Relaxed structures from a DFT study of Au on Ge's site at the 30° Shockley partial in Ge (Fd-3m)

They can include metastable forms and reference structures, such as a clean host or a free molecule. Learned potentials proposed many of the starting structures, and made any amorphous part.

The defect in the dipole's cell (AuGe575), relaxed in r2SCAN:
576
Lattice="21.4749 -19.7064 0.976 20.3655 19.7064 -0.8394 0 0 16.0607" pbc="T T T"
Ge 12.514 9.419 -0.324
Ge 28.772 10.247 -0.292
Ge 17.222 6.143 -0.159
Ge 26.491 6.965 -0.196
Ge 26.47 9.414 -0.205
Ge 14.853 10.231 -0.208
Ge 14.881 12.701 -0.183
Ge 17.277 3.684 -0.089
Ge 24.241 3.685 -0.08
Ge 24.185 6.14 -0.138
Ge 19.544 6.957 -0.133
Ge 19.524 9.417 -0.149
Ge 21.843 10.235 -0.149
Ge 21.852 12.694 -0.118
Ge 17.219 13.515 -0.124
Ge 24.167 13.515 -0.149
Ge 24.205 15.972 -0.081
Ge 21.939 2.86 -0.049
Ge 17.282 15.978 -0.046
Ge 19.62 16.808 -0.026
Ge 19.746 -0.417 0.093
Ge 26.654 -0.425 0.107
Ge 15.198 0.403 0.078
Ge 22.045 0.404 0.071
Ge 19.892 -2.874 0.2
Ge 12.934 -0.431 0.156
Ge 12.971 -2.903 0.288
Ge 26.884 -2.873 0.287
Ge 29.336 -6.951 0.449
Ge 10.748 -6.305 0.455
Ge 10.741 -3.898 0.457
Ge 8.411 -7.026 0.577
Ge 31.682 -6.143 0.582
Ge 31.711 -3.672 0.555
Ge 6.142 -2.895 0.697
Ge 34.055 -2.86 0.903
Ge 6.203 -0.409 0.873
Ge 3.947 0.431 0.969
Ge 41.286 -0.425 1.099
Ge 38.996 0.412 1.155
Ge 4.23 2.889 1.2
Ge 34.237 -0.4 1.323
Ge 6.599 3.689 1.281
Ge 6.646 6.156 1.372
Ge 34.548 3.752 1.472
Ge 34.577 6.193 1.524
Ge 8.995 6.939 1.589
Ge 29.956 6.985 1.644
Ge 32.242 2.973 1.68
Ge 29.943 9.43 1.678
Ge 11.354 10.247 1.668
Ge 9.599 -0.654 1.793
Ge 11.433 2.809 1.757
Ge 13.753 3.668 1.838
Ge 27.71 3.672 1.824
Ge 13.71 6.135 1.756
Ge 27.663 6.134 1.788
Ge 16.039 6.955 1.833
Ge 16.028 9.419 1.813
Ge 25.311 10.23 1.811
Ge 25.312 12.68 1.839
Ge 18.455 2.86 1.944
Ge 25.407 2.864 1.932
Ge 20.767 3.679 1.947
Ge 20.71 6.137 1.884
Ge 23.022 6.956 1.869
Ge 23 9.411 1.855
Ge 18.357 10.236 1.856
Ge 18.375 12.698 1.887
Ge 20.7 13.518 1.899
Ge 30.04 -0.416 1.99
Ge 20.754 15.978 1.974
Ge 23.075 16.81 1.95
Ge 16.285 -0.422 2.139
Ge 23.21 -0.422 2.094
Ge 11.748 0.382 2.136
Ge 18.584 0.405 2.099
Ge 25.488 0.411 2.076
Ge 18.755 -16.821 2.179
Ge 21.078 -15.988 2.163
Ge 21.135 -13.529 2.244
Ge 21.069 -3.694 2.22
Ge 16.423 -2.88 2.23
Ge 23.381 -2.876 2.228
Ge 16.518 -12.696 2.296
Ge 23.461 -12.709 2.264
Ge 16.523 -10.245 2.327
Ge 23.48 -10.247 2.3
Ge 18.834 -9.425 2.292
Ge 18.813 -6.969 2.283
Ge 25.801 -6.969 2.336
Ge 14.173 -6.172 2.345
Ge 21.126 -6.151 2.276
Ge 14.13 -3.715 2.293
Ge 28.086 -3.682 2.342
Ge 32.201 0.617 2.328
Ge 11.894 -9.472 2.445
Ge 25.81 -9.433 2.353
Ge 28.129 -6.147 2.425
Ge 9.583 -3.012 2.431
Ge 30.413 -2.829 2.438
Ge 30.493 -10.282 2.525
Ge 11.882 -7.031 2.473
Ge 32.856 -6.983 2.613
Ge 7.255 -6.218 2.603
Ge 7.277 -3.779 2.65
Ge 35.198 -6.176 2.795
Ge 7.578 0.376 2.799
Ge 35.255 -3.708 2.885
Ge 37.616 -2.902 2.951
Ge 2.831 -0.423 2.967
Ge 0.546 0.418 3.025
Ge 37.883 -0.44 3.158
Ge 35.62 0.393 3.242
Ge 7.799 2.824 3.271
Ge 35.69 2.878 3.427
Ge 10.174 6.08 3.633
Ge 33.424 7.002 3.551
Ge 10.17 3.583 3.691
Ge 31.091 3.87 3.657
Ge 31.087 6.278 3.67
Ge 12.512 6.93 3.741
Ge 12.518 9.411 3.702
Ge 28.789 10.231 3.716
Ge 28.859 2.877 3.841
Ge 26.504 6.961 3.804
Ge 26.477 9.415 3.803
Ge 14.854 10.233 3.811
Ge 14.878 12.705 3.84
Ge 14.947 2.852 3.891
Ge 17.269 3.676 3.93
Ge 24.246 3.687 3.934
Ge 17.215 6.137 3.859
Ge 24.194 6.142 3.875
Ge 19.537 6.955 3.883
Ge 19.523 9.416 3.865
Ge 21.842 10.236 3.865
Ge 21.859 12.696 3.894
Ge 17.216 13.515 3.9
Ge 24.176 13.521 3.861
Ge 24.226 15.979 3.927
Ge 28.898 0.404 3.995
Ge 21.943 2.862 3.966
Ge 17.276 15.977 3.983
Ge 19.61 16.807 3.998
Ge 19.775 -0.416 4.107
Ge 26.63 -0.416 4.104
Ge 15.075 0.399 4.129
Ge 22.064 0.406 4.091
Ge 22.216 -16.816 4.164
Ge 17.627 -15.985 4.211
Ge 24.556 -15.986 4.191
Ge 17.595 -3.698 4.239
Ge 19.898 -2.873 4.216
Ge 12.766 -0.457 4.235
Ge 17.667 -13.527 4.285
Ge 24.618 -13.524 4.275
Ge 19.983 -12.704 4.261
Ge 26.958 -12.713 4.346
Ge 19.993 -10.245 4.296
Ge 15.366 -9.428 4.345
Ge 22.313 -9.427 4.304
Ge 15.346 -6.976 4.341
Ge 22.295 -6.968 4.293
Ge 17.652 -6.154 4.291
Ge 24.617 -6.154 4.327
Ge 24.562 -3.695 4.263
Ge 12.973 -2.906 4.31
Ge 26.877 -2.865 4.31
Ge 13.066 -10.272 4.423
Ge 26.986 -10.243 4.375
Ge 29.326 -9.431 4.503
Ge 29.336 -6.947 4.46
Ge 10.701 -6.178 4.478
Ge 10.684 -3.714 4.488
Ge 31.683 -3.603 4.511
Ge 8.407 -7.026 4.59
Ge 31.676 -6.098 4.563
Ge 6.186 -2.925 4.703
Ge 6.401 -0.457 4.819
Ge 34.078 -2.863 4.881
Ge 4.099 0.41 4.933
Ge 32.296 0.625 4.902
Ge 34.443 -0.424 5.229
Ge 41.232 -0.425 5.157
Ge 38.947 0.414 5.222
Ge 4.253 2.879 5.203
Ge 6.614 3.681 5.277
Ge 6.656 6.152 5.378
Ge 34.58 3.77 5.455
Ge 34.589 6.208 5.534
Ge 32.284 2.982 5.567
Ge 9.001 6.941 5.599
Ge 29.949 7.02 5.714
Ge 29.941 9.455 5.722
Ge 11.345 10.274 5.674
Ge 11.401 2.792 5.788
Ge 27.701 3.705 5.845
Ge 13.7 6.119 5.779
Ge 27.656 6.16 5.811
Ge 16.028 9.412 5.827
Ge 25.308 10.234 5.817
Ge 30.257 -0.367 5.927
Ge 25.409 2.869 5.949
Ge 13.736 3.648 5.861
Ge 20.712 6.139 5.896
Ge 16.032 6.946 5.851
Ge 23.024 6.958 5.88
Ge 22.999 9.412 5.868
Ge 18.358 10.229 5.871
Ge 18.382 12.692 5.9
Ge 25.305 12.681 5.854
Ge 20.707 13.516 5.911
Ge 18.459 2.862 5.957
Ge 20.769 3.682 5.96
Ge 20.766 15.976 5.982
Ge 23.089 16.81 5.958
Ge 16.321 -0.423 6.112
Ge 23.219 -0.417 6.123
Ge 18.609 0.408 6.093
Ge 25.507 0.413 6.104
Ge 18.752 -16.817 6.204
Ge 21.076 -15.983 6.186
Ge 21.07 -3.69 6.239
Ge 16.43 -2.879 6.239
Ge 21.134 -13.523 6.263
Ge 16.529 -12.686 6.306
Ge 23.46 -12.7 6.283
Ge 16.528 -10.236 6.343
Ge 23.484 -10.237 6.316
Ge 18.839 -9.419 6.309
Ge 18.815 -6.964 6.303
Ge 21.128 -6.147 6.295
Ge 14.137 -3.715 6.315
Ge 23.381 -2.872 6.25
Ge 11.573 0.356 6.26
Ge 11.897 -9.466 6.434
Ge 25.815 -9.421 6.37
Ge 11.888 -7.029 6.438
Ge 25.811 -6.954 6.351
Ge 14.181 -6.17 6.354
Ge 28.143 -6.128 6.436
Ge 28.107 -3.655 6.357
Ge 30.442 -2.797 6.437
Ge 30.494 -10.278 6.539
Ge 32.835 -6.943 6.618
Ge 7.249 -6.225 6.624
Ge 9.55 -3.001 6.579
Ge 7.255 -3.788 6.698
Ge 35.185 -6.163 6.814
Ge 35.228 -3.694 6.907
Ge 2.903 -0.422 6.926
Ge 7.391 0.414 6.924
Ge 37.589 -2.89 6.971
Ge 0.617 0.42 6.995
Ge 37.761 -0.419 7.214
Ge 9.527 -0.648 7.256
Ge 35.466 0.446 7.312
Ge 7.762 2.848 7.306
Ge 35.657 2.914 7.451
Ge 31.15 3.718 7.648
Ge 33.433 7.012 7.566
Ge 10.151 3.592 7.713
Ge 10.165 6.087 7.652
Ge 31.134 6.175 7.671
Ge 12.512 9.425 7.708
Ge 28.773 10.253 7.738
Ge 28.864 2.903 7.847
Ge 12.503 6.939 7.752
Ge 26.483 6.989 7.812
Ge 26.466 9.431 7.813
Ge 14.853 10.232 7.821
Ge 14.881 12.702 7.845
Ge 29.068 0.455 7.945
Ge 14.963 2.851 7.904
Ge 17.277 3.685 7.943
Ge 24.24 3.688 7.948
Ge 17.223 6.143 7.873
Ge 24.186 6.144 7.889
Ge 19.544 6.958 7.899
Ge 19.525 9.417 7.883
Ge 21.845 10.236 7.882
Ge 21.853 12.695 7.913
Ge 17.22 13.515 7.905
Ge 24.169 13.514 7.881
Ge 21.939 2.862 7.98
Ge 17.284 15.977 7.984
Ge 24.206 15.972 7.951
Ge 19.623 16.808 8.003
Ge 19.756 -0.415 8.133
Ge 26.764 -0.398 8.078
Ge 15.194 0.402 8.113
Ge 22.059 0.406 8.116
Ge 22.234 -16.815 8.172
Ge 17.614 -15.983 8.231
Ge 24.572 -15.986 8.195
Ge 19.9 -2.87 8.237
Ge 12.931 -0.431 8.189
Ge 17.664 -13.523 8.303
Ge 24.627 -13.523 8.284
Ge 19.981 -12.701 8.279
Ge 19.999 -10.241 8.313
Ge 22.319 -9.42 8.321
Ge 22.307 -6.959 8.309
Ge 17.646 -6.148 8.31
Ge 24.631 -6.141 8.343
Ge 17.594 -3.691 8.258
Ge 24.58 -3.679 8.278
Ge 12.971 -2.902 8.319
Ge 26.903 -2.852 8.329
Ge 26.966 -12.716 8.356
Ge 13.054 -10.247 8.439
Ge 26.99 -10.243 8.389
Ge 15.364 -9.428 8.362
Ge 15.339 -6.976 8.36
Ge 29.327 -9.424 8.517
Ge 29.333 -6.937 8.479
Ge 10.749 -6.303 8.485
Ge 10.741 -3.896 8.487
Ge 31.662 -3.571 8.55
Ge 8.411 -7.023 8.607
Ge 31.666 -6.074 8.586
Ge 6.143 -2.896 8.728
Ge 34.049 -2.84 8.91
Ge 6.202 -0.409 8.904
Ge 3.946 0.431 9.002
Ge 41.304 -0.425 9.128
Ge 39.021 0.416 9.183
Ge 4.231 2.89 9.231
Ge 34.301 -0.39 9.317
Ge 6.6 3.692 9.313
Ge 6.647 6.16 9.404
Ge 34.566 3.773 9.5
Ge 34.59 6.211 9.554
Ge 8.996 6.946 9.619
Ge 32.255 3.026 9.695
Ge 29.962 7.011 9.688
Ge 29.947 9.449 9.715
Ge 11.346 10.278 9.687
Ge 9.596 -0.655 9.824
Ge 11.432 2.81 9.788
Ge 27.685 3.764 9.828
Ge 13.71 6.136 9.785
Ge 27.653 6.2 9.802
Ge 16.028 9.422 9.843
Ge 25.313 10.228 9.842
Ge 13.752 3.669 9.869
Ge 20.712 6.138 9.915
Ge 16.039 6.958 9.864
Ge 23.024 6.957 9.9
Ge 23.001 9.412 9.885
Ge 18.357 10.237 9.886
Ge 18.374 12.7 9.918
Ge 25.313 12.678 9.87
Ge 20.7 13.519 9.93
Ge 18.457 2.862 9.974
Ge 25.417 2.876 9.954
Ge 20.77 3.68 9.977
Ge 20.753 15.978 10.005
Ge 23.075 16.808 9.982
Ge 23.283 -0.406 10.116
Ge 30.09 -0.338 10.053
Ge 18.585 0.407 10.131
Ge 25.596 0.422 10.092
Ge 18.764 -16.817 10.21
Ge 21.086 -15.984 10.194
Ge 16.286 -0.421 10.171
Ge 11.744 0.382 10.168
Ge 32.278 0.66 10.237
Ge 21.14 -13.524 10.275
Ge 16.53 -12.683 10.327
Ge 23.466 -12.702 10.295
Ge 23.487 -10.238 10.332
Ge 18.843 -9.414 10.323
Ge 18.824 -6.958 10.315
Ge 21.139 -6.138 10.309
Ge 14.131 -3.711 10.324
Ge 21.089 -3.68 10.255
Ge 16.424 -2.877 10.262
Ge 23.408 -2.86 10.271
Ge 16.532 -10.233 10.359
Ge 25.816 -9.42 10.385
Ge 25.813 -6.952 10.37
Ge 14.176 -6.166 10.376
Ge 28.109 -3.653 10.386
Ge 11.899 -9.46 10.478
Ge 11.884 -7.022 10.505
Ge 28.141 -6.124 10.461
Ge 9.582 -3.012 10.462
Ge 30.421 -2.769 10.497
Ge 30.493 -10.271 10.556
Ge 32.84 -6.938 10.63
Ge 7.256 -6.219 10.636
Ge 7.277 -3.78 10.682
Ge 35.194 -6.167 10.817
Ge 7.575 0.376 10.83
Ge 35.244 -3.702 10.903
Ge 37.611 -2.899 10.973
Ge 2.83 -0.424 11.002
Ge 0.545 0.418 11.062
Ge 37.908 -0.441 11.179
Ge 35.649 0.389 11.263
Ge 7.798 2.825 11.302
Ge 35.693 2.872 11.454
Ge 33.436 7.015 11.583
Ge 10.17 3.585 11.72
Ge 31.112 3.885 11.697
Ge 10.174 6.082 11.662
Ge 31.107 6.288 11.706
Ge 12.514 9.423 11.721
Ge 28.836 3.016 11.825
Ge 12.509 6.938 11.764
Ge 26.504 6.968 11.845
Ge 26.477 9.418 11.84
Ge 14.851 10.24 11.838
Ge 28.79 10.233 11.755
Ge 14.948 2.853 11.92
Ge 17.216 6.138 11.888
Ge 24.197 6.142 11.904
Ge 19.539 6.955 11.914
Ge 19.523 9.416 11.896
Ge 21.844 10.235 11.896
Ge 14.871 12.713 11.867
Ge 21.858 12.696 11.925
Ge 17.211 13.517 11.929
Ge 24.177 13.516 11.895
Ge 28.995 0.614 12.045
Ge 21.951 2.863 11.994
Ge 17.27 3.677 11.959
Ge 24.254 3.686 11.964
Ge 17.267 15.98 12.012
Ge 24.225 15.975 11.96
Ge 19.604 16.808 12.027
Ge 19.795 -0.413 12.126
Ge 22.092 0.408 12.105
Ge 22.217 -16.816 12.197
Ge 17.628 -15.984 12.24
Ge 24.557 -15.984 12.223
Ge 19.903 -2.869 12.245
Ge 26.752 -0.361 12.157
Ge 15.073 0.4 12.158
Ge 17.671 -13.525 12.316
Ge 24.62 -13.521 12.306
Ge 19.986 -12.699 12.292
Ge 20.001 -10.237 12.328
Ge 22.322 -9.414 12.336
Ge 22.313 -6.951 12.326
Ge 17.656 -6.149 12.322
Ge 17.6 -3.694 12.269
Ge 24.612 -3.661 12.306
Ge 12.972 -2.905 12.341
Ge 12.765 -0.457 12.265
Ge 26.96 -12.708 12.377
Ge 26.99 -10.236 12.406
Ge 15.372 -9.421 12.376
Ge 15.35 -6.971 12.372
Ge 24.639 -6.127 12.363
Ge 26.944 -2.819 12.373
Ge 13.074 -10.262 12.454
Ge 29.328 -9.419 12.535
Ge 29.345 -6.931 12.498
Ge 10.701 -6.176 12.511
Ge 10.684 -3.713 12.52
Ge 8.408 -7.025 12.625
Ge 31.678 -6.067 12.601
Ge 31.673 -3.559 12.603
Ge 6.185 -2.925 12.734
Ge 32.273 0.5 12.741
Ge 34.087 -2.866 12.909
Ge 6.399 -0.458 12.851
Ge 4.097 0.409 12.967
Ge 34.447 -0.431 13.227
Ge 41.223 -0.425 13.193
Ge 4.253 2.879 13.234
Ge 38.933 0.412 13.263
Ge 6.614 3.681 13.307
Ge 6.656 6.152 13.407
Ge 34.543 3.729 13.475
Ge 32.26 2.854 13.574
Ge 34.575 6.177 13.563
Ge 9.001 6.941 13.628
Ge 11.347 10.269 13.7
Ge 11.401 2.792 13.817
Ge 13.699 6.123 13.804
Ge 29.955 7.004 13.752
Ge 29.944 9.443 13.757
Ge 13.735 3.651 13.888
Ge 27.705 3.705 13.895
Ge 20.714 6.138 13.927
Ge 27.657 6.157 13.856
Ge 16.032 6.949 13.879
Ge 23.026 6.955 13.911
Ge 16.025 9.415 13.855
Ge 23 9.41 13.899
Ge 18.356 10.231 13.9
Ge 25.311 10.225 13.858
Ge 18.378 12.694 13.929
Ge 25.307 12.675 13.89
Ge 20.704 13.516 13.941
Au 30.269 -0.325 13.959
Ge 18.462 2.863 13.985
Ge 25.412 2.868 13.982
Ge 20.772 3.681 13.989
Ge 20.761 15.977 14.012
Ge 23.086 16.809 13.988
Ge 16.324 -0.422 14.135
Ge 23.228 -0.415 14.143
Ge 18.614 0.407 14.111
Ge 25.519 0.411 14.128
Ge 18.747 -16.819 14.236
Ge 21.073 -15.983 14.217
Ge 21.135 -13.522 14.294
Ge 16.517 -12.703 14.337
Ge 23.462 -12.695 14.313
Ge 23.491 -10.23 14.347
Ge 18.834 -9.425 14.34
Ge 18.813 -6.968 14.332
Ge 21.127 -6.148 14.324
Ge 14.136 -3.716 14.345
Ge 21.073 -3.69 14.266
Ge 16.429 -2.879 14.267
Ge 23.385 -2.87 14.278
Ge 11.574 0.356 14.29
Ge 16.522 -10.248 14.373
Ge 25.824 -9.407 14.401
Ge 25.832 -6.935 14.385
Ge 14.18 -6.171 14.384
Ge 28.215 -3.594 14.416
Ge 11.897 -9.47 14.466
Ge 11.887 -7.032 14.469
Ge 28.168 -6.086 14.475
Ge 30.494 -10.278 14.568
Ge 32.837 -6.952 14.645
Ge 9.549 -3.001 14.61
Ge 30.582 -2.703 14.619
Ge 7.248 -6.225 14.657
Ge 7.255 -3.788 14.73
Ge 35.182 -6.163 14.849
Ge 35.225 -3.694 14.941
Ge 37.582 -2.891 15.004
Ge 2.897 -0.422 14.959
Ge 0.609 0.418 15.03
Ge 7.392 0.414 14.953
Ge 9.528 -0.648 15.286
Ge 37.72 -0.419 15.25
Ge 7.763 2.847 15.335
Ge 35.405 0.436 15.351
Ge 35.636 2.902 15.478
Ge 33.417 6.983 15.593
Ge 10.152 3.591 15.742
Ge 31.136 3.623 15.666
Ge 10.165 6.085 15.681
Ge 31.128 6.106 15.699
Ge 12.505 6.936 15.781
Ge 28.942 0.306 15.943
Ge 28.852 2.79 15.874
Ge 14.963 2.852 15.932
Ge 22.23 -16.816 16.203
Ge 24.569 -15.987 16.225
Ge 17.598 -15.992 16.26
Ge 17.655 -13.532 16.333
Ge 24.625 -13.526 16.313
Ge 19.974 -12.709 16.309
Ge 19.992 -10.249 16.342
Ge 22.298 -6.971 16.338
Ge 17.64 -6.155 16.338
Ge 17.588 -3.696 16.285
Ge 24.568 -3.7 16.304
Ge 26.964 -12.721 16.385
Ge 26.989 -10.249 16.418
Ge 15.355 -9.442 16.391
Ge 22.312 -9.429 16.35
Ge 15.333 -6.986 16.389
Ge 24.619 -6.155 16.371
Ge 13.045 -10.269 16.468
Ge 29.325 -9.435 16.548
